Computed values

compound & case & method & remark & lower limit of lg(r_TiN(100)/r_SiO$_2$) at 250 °C & lower limit of lg(r_TiN(100)/r_SiO$_2$) at 400 °C & lower limit of lg(r_TiN(100)/r_SiO$_2$) at 550 °C & upper end of the estimated range of log10 of the TiN(100)-to-SiO$_2$ uptake rate ratio at 250 °C & upper end of the estimated range of log10 of the TiN(100)-to-SiO$_2$ uptake rate ratio at 400 °C & upper end of the estimated range of log10 of the TiN(100)-to-SiO$_2$ uptake rate ratio at 550 °C \\
\hline
bare TiN(100) versus amorphous SiO2 with 4.1 OH per nm² & initial uptake of MoOCl4 after the inhibitor butanethiol (100 Pa; a layer with a one-molecule gap in each cell wherever it stays), precursor at 10 Pa & transition-state theory on optB88-vdW//r2SCAN+rVV10 (no better than guessing on published processes) & r2SCAN+rVV10 missed its lab check on sticking probabilities; first steps on ideal surfaces, not a film's selectivity; one patch of a glass that a learned potential made; the limits are for a further step that takes 1 s or no time; the slab has a lower form; this approach missed its lab check on selectivity; uptake on TiN(100) is rough & -1.8 & -4.5 & -6.1 & 1.1 & 1.8 & 2.1 \\